Calculated properties

Al$_{3}$Sc (Pm$\bar{3}$m), titanium on the aluminum sublattice at an SISF on (111), one half-crystal displaced by 1/3[$\bar{1}$$\bar{1}$2] relative to the other | PBEsol on r2SCAN geometries (remark: not checked against measurements) | ΔE$_{seg}$ (site adjacent to the fault plane, nearest position, negative = segregation favored) -0.187 eV
a-Si$_{3}$N$_{4}$ slab terminated by NH$_{2}$ (4.3 nm⁻²) and NH (4.3 nm⁻²), MoO2Cl2 adsorbed on a full inhibitor layer of methanesulfonic acid (bound by MeSO3H + NH2* → CH3SO3* + NH3; 3.4 per nm²), less one molecule per cell,, cell footprint 1.16 nm² | transition-state theory on rev-vdW-DF2//r2SCAN+rVV10 (remark: not checked against measurements; one patch of a glass that a learned potential made; the slab has a lower form; with estimated vibrations) | Arrhenius parameter E$_{a}$ of molecular desorption at 400 °C 0.92 eV | log10(k$_{des}$/s⁻¹) for molecular desorption at 250 °C 9.3 | log10(k$_{des}$/s⁻¹) for molecular desorption at 400 °C 11.3 | log10(k$_{des}$/s⁻¹) for molecular desorption at 550 °C 12.6
Ir(acac)(CO)2 adsorbed on Ir(111) precovered with 5.6 CO per nm², 1.61 nm² cell, acac: acetylacetonate | RPBE//rev-vdW-DF2 (remark: the same calculation in rev-vdW-DF2 missed its lab check on clean surfaces) | E$_{ads}$ (negative if bound) 0.36 eV | change in adsorption energy relative to the clean surface (positive = weaker binding) 1.33 eV
the intermediate in the aqueous cleavage of the Si-N bond of Si(OH)3-N(CH3)2 (a cluster model of SiCN) by acid hydrolysis with H3O⁺, 3 further explicit waters, etchant at 1 mol/L, associative path; at this point: adduct | B3LYP-D4/C-PCM | Si–N distance to the leaving group 1.950 Å
Zn–ligand bond cleavage in Zn(N(CH$_{3}$)$_{2}$)* to give Zn* + N(CH$_{3}$)$_{2}$* on Mo(110) | optB88-vdW//rev-vdW-DF2 (remark: this method puts whole depositions too far uphill) | ΔE$_{rxn}$ (species adsorbed separately) -0.51 eV
bilayer of H-MoSTe (Te-Mo-S from the bottom) on WSe2 in AbA AcA stacking, registry given bottom first, anions in caps, strained to a shared lattice constant a | HSE06-D3(BJ) on r2SCAN+rVV10 geometries (remark: not checked against measurements; sensitive to the layer spacing, which this method didn't relax) | energy measured from that of the AbA BaB registry 150.53 meV per unit cell
P-doped Si$_{3}$Ge (P-4m2) with 12.5% of the Ge sites substituted (1.5×10²¹ cm⁻³), chemically ordered alloy, periodic neutral impurities, r2SCAN lattice of the undoped host, spin-orbit coupling neglected | LAK on r2SCAN geometries (remark: not checked against measurements) | energy of the conduction valley at 0.33 of the way from Γ to Z relative to the band edge (undoped host) 0.156 eV | change on doping in the energy of the conduction valley at 0.33 of the way from Γ to Z relative to the band edge 0.039 eV
HF adsorbed on α-cristobalite SiO2(101) with 4.9 Si-H per nm², coverage 0.61 per nm², intact | RPBE-D3//r2SCAN+rVV10 (remark: not checked against measurements) | adsorption energy E$_{ads}$ (negative = exothermic) -0.25 eV